{"formula": "tetragonal Sr2PbTiO6", "sg": "P4mm", "case": "under uniaxial strain of +1% in the [100] direction", "xc": "PBEsol", "me* [m_0]": 0.29}
{"formula": "orthorhombic MgSeO4", "sg": "Cmcm", "case": "ε_biax = -1.5% in the (001) plane", "xc": "PBEsol+D3(BJ)", "volume [Å3/atom]": 12}